Calculated properties

LiAg [C2/m, No. 12]; r2SCAN meta-GGA; net moment: 0.00 μB per atom
LiBePO4 [Cc]; HSE06 hybrid DFT; net moment: 0.00 μB per atom
CsCuF3 [Pbcn, No. 60]; r2SCAN meta-GGA (remark: the magnetic order is undecided); net moment: 0.20 μB per atom
CrMn2GaB4 [Pmmm, No. 47]; DFT (PBEsol); net moment: 0.00 μB per atom
SrPtSb-type BaPtAs; r2SCAN+rVV10; net moment: 0.00 μB per atom
GaAlTe2 [P-6m2, No. 187]; r2SCAN+D4; net moment: 0.00 μB per atom
Hf2TeS3 [P3m1, No. 156]; r2SCAN meta-GGA; net moment: 0.00 μB per atom
Cs3BaCa2Bi3 [Pmmn, No. 59]; r2SCAN+rVV10; net moment: 0.00 μB per atom
Rh2CrSn [Fm-3m, No. 225]; r2SCAN meta-GGA; net moment: 1.02 μB per atom
lithium metaaluminate (LiAlO2) [R3m, No. 160]; DFT (PBE); net moment: 0.00 μB per atom
Ta3As2O10F [C2]; r2SCAN+rVV10; net moment: 0.00 μB per atom
KPt2ScO6 [P-31m]; r2SCAN meta-GGA; net moment: 0.00 μB per atom